Simulation summary

Q: What does PBEsol on rescaled r2SCAN geometries give for a free-standing (100) nanofilm (thickness 1.75 nm) of CoSi [P2$_1$3] (32 atomic planes, top and bottom both Co/Si-terminated, each 0.87 Å from the next Co/Si layer inward as cut, ordered overlayer of 5.2 F adatoms per nm² on the upper surface) (remark: this method missed its lab check on elements' work functions)?
A: The (Φ$_{top}$ + Φ$_{bottom}$)/2 is 5.33 eV.

Q: What does r2SCAN give for a free-standing (0001) nanofilm (thickness 1.28 nm) of WC [P$\bar{6}$m2] (9 atomic planes, W termination on each side, ordered H adsorption on the top surface at 6.8 atoms nm⁻²) (remark: this method missed its lab check on elements' work functions)?
A: The (Φ$_{top}$ + Φ$_{bottom}$)/2 is 4.69 eV.

Task: estimate the rev-vdW-DF2 result for a NH overlayer on Al-terminated D023-ZrAl$_3$(110) (1.47 nm² of surface per periodic cell) (remark: the surface itself rearranges).
Answer: work function of the adsorbate-covered surface at 12.2 per nm² 3.30 eV, mean Bader charge per adsorbate at 12.2 per nm² -1.58 e, work function of the adsorbate-covered surface at 14.3 per nm² 3.50 eV and mean Bader charge per adsorbate at 14.3 per nm² -1.57 e

Q: What does PBEsol on rescaled r2SCAN geometries give for an unsupported nanowire of diameter 0.42 nm with its axis along [100], made of ZrSi$_2$ [Cmcm] (3 atoms/cell, cell formula ZrSi$_2$) (remark: this method missed its lab check on elements' work functions)?
A: The electron work function is 3.95 eV.

Q: What does r2SCAN+rVV10 give for initially unpassivated palladium (100) surface with chlorine adsorbed to an areal density of 13.2 atoms/nm² (simulation cell with a 1.21 nm² cross-section parallel to the surface) (remark: a rebuilt layer, which a real surface needn't reach; its electronic state is in doubt; r2SCAN+rVV10's magnetism here may be an artefact; this method missed its lab check on level shifts)?
A: The φ is 6.08 eV and the work function change relative to the unmodified surface is 0.94 eV.

Q: What does PBEsol on rescaled r2SCAN geometries give for an unsupported nanowire of diameter 1.36 nm with its axis along [100], made of TiSi$_2$ [Cmcm] (36 atoms/cell, cell formula Ti$_{12}$Si$_{24}$) (remark: this method missed its lab check on elements' work functions)?
A: The electron work function is 4.65 eV.

Q: What does RPBE on rescaled r2SCAN geometries give for a free-standing (001) nanofilm (thickness 2.95 nm) of NbAs [I4$_1$md] (20-atomic-layer slab, asymmetric termination, ordered H adsorption on the Nb-terminated top side at a coverage of 8.3 × 10¹⁴ atoms/cm²) (remark: this method missed its lab check on elements' work functions)?
A: The (Φ$_{top}$ + Φ$_{bottom}$)/2 is 4.98 eV.

Q: What does PBEsol on rescaled r2SCAN geometries give for an unsupported nanowire of diameter 0.62 nm with its axis along [10$\bar{1}$0], made of Cu$_2$Al$_3$ [P$\bar{3}$m1] (15 atoms/cell, cell formula Al$_9$Cu$_6$) (remark: this method missed its lab check on elements' work functions; run without spin, though it may be magnetic)?
A: The electron work function is 4.34 eV.

Task: estimate the rev-vdW-DF2//r2SCAN+rVV10 result for the clean ZrN(100) surface after uptake of 28.6 O atoms/nm² (simulation cell with a 0.84 nm² cross-section parallel to the surface) (remark: a rebuilt layer, which a real surface needn't reach; the slab may be too thin).
Answer: φ 5.12 eV and work function change relative to the unmodified surface 2.40 eV

Q: What does PBEsol on rescaled r2SCAN geometries give for an unsupported nanowire of diameter 0.97 nm with its axis along [100], made of PdSi [Pnma] (28 atoms/cell, cell formula Pd$_{14}$Si$_{14}$) (remark: this method missed its lab check on elements' work functions; partly reconstructed from the ideal cut)?
A: The electron work function is 4.73 eV.

Task: estimate the rev-vdW-DF2//r2SCAN+rVV10 result for initially unpassivated silver (111) surface with bromine adsorbed to an areal density of 13.9 atoms/nm² (simulation cell with a 0.86 nm² cross-section parallel to the surface) (remark: a rebuilt layer, which a real surface needn't reach; r2SCAN+rVV10 missed its lab check on level shifts).
Answer: φ 5.74 eV and work function change relative to the unmodified surface 1.00 eV

Q: What does PBEsol on rescaled r2SCAN geometries give for a free-standing 2.97 nm thick (111) film of OsSi [Pm-3m] (35 atomic layers, both faces Si-terminated) (remark: this method missed its lab check on elements' work functions)?
A: The electron work function is 5.03 eV.